{"formula": "C1 N3 Nb1 Ti3", "sg": "P3m1, #156", "xc": "PET-OMat-S (machine-learned potential)", "C44 [GPa]": 80.80, "isotropic Poisson ratio (VRH)": 0.270, "longitudinal sound velocity vl (polycrystalline) [km s⁻¹]": 8.609, "polycrystalline transverse sound velocity [km s⁻¹]": 4.836, "Debye temperature from elastic constants [K]": 734.3}
{"formula": "Ga5 In1 Sb6", "sg": "P3m1, #156", "xc": "MACE-MPA-0+D3(BJ) (machine-learned potential)", "C44 [GPa]": 19.97, "isotropic Poisson ratio (VRH)": 0.305, "Vickers hardness predicted by an empirical model [GPa]": 3.523, "longitudinal sound velocity vl (polycrystalline) [km s⁻¹]": 3.862, "polycrystalline transverse sound velocity [km s⁻¹]": 2.047, "Debye temperature from elastic constants [K]": 220.0}
{"formula": "Mg1 Sn2 Te3", "sg": "P-3m1, #164", "xc": "MACE-MPA-0 (machine-learned potential)", "C44 [GPa]": 30.57, "isotropic Poisson ratio (VRH)": 0.276, "longitudinal sound velocity vl (polycrystalline) [km s⁻¹]": 3.449, "polycrystalline transverse sound velocity [km s⁻¹]": 1.920, "Debye temperature from elastic constants [K]": 202.7}
{"formula": "Al1 Na1 Te2", "sg": "I-42d, #122", "xc": "PET-MAD-S 1.6 (machine-learned potential)", "C44 [GPa]": 13.25, "isotropic Poisson ratio (VRH)": 0.350, "longitudinal sound velocity vl (polycrystalline) [km s⁻¹]": 3.027, "polycrystalline transverse sound velocity [km s⁻¹]": 1.456, "Debye temperature from elastic constants [K]": 150.8}
{"formula": "Cd2GeTe4", "sg": "I-4", "xc": "PET-MAD-S 1.6 (machine-learned potential)", "C44 [GPa]": 18.51, "isotropic Poisson ratio (VRH)": 0.278, "longitudinal sound velocity vl (polycrystalline) [km s⁻¹]": 2.891, "polycrystalline transverse sound velocity [km s⁻¹]": 1.603, "Debye temperature from elastic constants [K]": 164.9}
{"formula": "Co2 Ni1 Pd1", "sg": "P4mm, #99", "xc": "PET-OMat-S (machine-learned potential)", "C44 [GPa]": 115.2, "isotropic Poisson ratio (VRH)": 0.293, "longitudinal sound velocity vl (polycrystalline) [km s⁻¹]": 5.459, "polycrystalline transverse sound velocity [km s⁻¹]": 2.953, "Debye temperature from elastic constants [K]": 428.1}
{"formula": "S4 Se1 Te1 Zn6", "sg": "P3m1, #156", "xc": "Stillinger-Weber (force field)", "C44 [GPa]": 28.04, "isotropic Poisson ratio (VRH)": 0.341, "longitudinal sound velocity vl (polycrystalline) [km s⁻¹]": 5.665, "polycrystalline transverse sound velocity [km s⁻¹]": 2.780, "Debye temperature from elastic constants [K]": 331.6}
{"formula": "TiVPd2Si4", "sg": "P4/mmm", "xc": "PET-OMat-S (machine-learned potential)", "C44 [GPa]": 36.54, "isotropic Poisson ratio (VRH)": 0.407, "longitudinal sound velocity vl (polycrystalline) [km s⁻¹]": 5.504, "polycrystalline transverse sound velocity [km s⁻¹]": 2.177, "Debye temperature from elastic constants [K]": 305.7}
{"formula": "Cd1 Cs1 P1", "sg": "P4/nmm, #129", "xc": "PET-OMat-S+D3(BJ) (machine-learned potential)", "C44 [GPa]": 13.91, "isotropic Poisson ratio (VRH)": 0.230, "longitudinal sound velocity vl (polycrystalline) [km s⁻¹]": 2.966, "polycrystalline transverse sound velocity [km s⁻¹]": 1.757, "Debye temperature from elastic constants [K]": 188.7}
{"formula": "In1 Mg1 Rh2", "sg": "P4/mmm, #123", "xc": "PET-OMat-S (machine-learned potential)", "C44 [GPa]": 83.63, "isotropic Poisson ratio (VRH)": 0.281, "longitudinal sound velocity vl (polycrystalline) [km s⁻¹]": 5.047, "polycrystalline transverse sound velocity [km s⁻¹]": 2.785, "Debye temperature from elastic constants [K]": 366.2}
{"formula": "C4 Hf1 Sn1 Ti2", "sg": "P3m1, #156", "xc": "PET-OMat-S (machine-learned potential)", "C44 [GPa]": 55.01, "isotropic Poisson ratio (VRH)": 0.341, "longitudinal sound velocity vl (polycrystalline) [km s⁻¹]": 5.827, "polycrystalline transverse sound velocity [km s⁻¹]": 2.860, "Debye temperature from elastic constants [K]": 392.0}
{"formula": "ordered ZnSe0.625Te0.375", "sg": "P3m1, #156", "xc": "PET-OMAD-S (machine-learned potential)", "C44 [GPa]": 21.47, "isotropic Poisson ratio (VRH)": 0.305, "longitudinal sound velocity vl (polycrystalline) [km s⁻¹]": 4.033, "polycrystalline transverse sound velocity [km s⁻¹]": 2.136, "Debye temperature from elastic constants [K]": 244.8}
{"formula": "Rh3In4", "sg": "R-3m", "xc": "MACE-MPA-0 (machine-learned potential)", "C44 [GPa]": 42.06, "isotropic Poisson ratio (VRH)": 0.305, "longitudinal sound velocity vl (polycrystalline) [km s⁻¹]": 4.199, "polycrystalline transverse sound velocity [km s⁻¹]": 2.224, "Debye temperature from elastic constants [K]": 277.9}
{"formula": "Mg1 Nb1 Ni2", "sg": "P4/mmm, #123", "xc": "SevenNet-0 (machine-learned potential)", "C44 [GPa]": 47.55, "isotropic Poisson ratio (VRH)": 0.394, "longitudinal sound velocity vl (polycrystalline) [km s⁻¹]": 5.710, "polycrystalline transverse sound velocity [km s⁻¹]": 2.387, "Debye temperature from elastic constants [K]": 326.4}
{"formula": "Cd5 S4 Se2 Zn1", "sg": "P3m1, #156", "xc": "Stillinger-Weber (force field)", "C44 [GPa]": 33.42, "isotropic Poisson ratio (VRH)": 0.259, "longitudinal sound velocity vl (polycrystalline) [km s⁻¹]": 4.726, "polycrystalline transverse sound velocity [km s⁻¹]": 2.695, "Debye temperature from elastic constants [K]": 305.9}
{"formula": "Mo2 Nb3 Pd1", "sg": "P4/mmm, #123", "xc": "PET-MAD-S 1.6 (machine-learned potential)", "C44 [GPa]": 58.08, "isotropic Poisson ratio (VRH)": 0.321, "longitudinal sound velocity vl (polycrystalline) [km s⁻¹]": 5.330, "polycrystalline transverse sound velocity [km s⁻¹]": 2.736, "Debye temperature from elastic constants [K]": 356.4}
{"formula": "Cs4 I1 P1", "sg": "R-3m, #166", "xc": "PET-OMat-S (machine-learned potential)", "C44 [GPa]": 2.68, "isotropic Poisson ratio (VRH)": 0.352, "longitudinal sound velocity vl (polycrystalline) [km s⁻¹]": 1.657, "polycrystalline transverse sound velocity [km s⁻¹]": 0.791, "Debye temperature from elastic constants [K]": 68.07}
{"formula": "Li1 Nb1 Te2", "sg": "P63/mmc, #194", "xc": "PET-OMat-S (machine-learned potential)", "C44 [GPa]": 32.61, "isotropic Poisson ratio (VRH)": 0.235, "longitudinal sound velocity vl (polycrystalline) [km s⁻¹]": 3.786, "polycrystalline transverse sound velocity [km s⁻¹]": 2.227, "Debye temperature from elastic constants [K]": 257.7}
{"formula": "In1 Pt2 Sc1", "sg": "I-4m2, #119", "xc": "MACE-MPA-0 (machine-learned potential)", "C44 [GPa]": 34.37, "isotropic Poisson ratio (VRH)": 0.376, "longitudinal sound velocity vl (polycrystalline) [km s⁻¹]": 3.807, "polycrystalline transverse sound velocity [km s⁻¹]": 1.699, "Debye temperature from elastic constants [K]": 219.0}
{"formula": "F6 In1 Na1 Sr1", "sg": "P312, #149", "xc": "DFT (PBEsol)", "C44 [GPa]": 33.65, "isotropic Poisson ratio (VRH)": 0.318, "longitudinal sound velocity vl (polycrystalline) [km s⁻¹]": 4.459, "polycrystalline transverse sound velocity [km s⁻¹]": 2.304, "Debye temperature from elastic constants [K]": 305.2}
{"formula": "Zr3Ga", "sg": "P63/mmc", "xc": "PET-OMat-S (machine-learned potential)", "C44 [GPa]": 56.46, "isotropic Poisson ratio (VRH)": 0.297, "longitudinal sound velocity vl (polycrystalline) [km s⁻¹]": 4.826, "polycrystalline transverse sound velocity [km s⁻¹]": 2.594, "Debye temperature from elastic constants [K]": 313.6}
{"formula": "As1 Cu1 Ga2 S2", "sg": "I-4m2, #119", "xc": "DFT (PBEsol)", "C44 [GPa]": 49.44, "isotropic Poisson ratio (VRH)": 0.293, "longitudinal sound velocity vl (polycrystalline) [km s⁻¹]": 5.202, "polycrystalline transverse sound velocity [km s⁻¹]": 2.812, "Debye temperature from elastic constants [K]": 345.9}
{"formula": "half-Heusler ZrPdGe", "sg": "F-43m, #216", "xc": "DFT-LDA", "C44 [GPa]": 78.03, "isotropic Poisson ratio (VRH)": 0.323, "longitudinal sound velocity vl (polycrystalline) [km s⁻¹]": 5.401, "polycrystalline transverse sound velocity [km s⁻¹]": 2.762, "Debye temperature from elastic constants [K]": 348.9}
{"formula": "Ag1 Al1 Mo3 Nb3", "sg": "R3, #146", "xc": "MACE-MPA-0 (machine-learned potential)", "C44 [GPa]": 89.64, "isotropic Poisson ratio (VRH)": 0.323, "longitudinal sound velocity vl (polycrystalline) [km s⁻¹]": 5.409, "polycrystalline transverse sound velocity [km s⁻¹]": 2.768, "Debye temperature from elastic constants [K]": 362.0}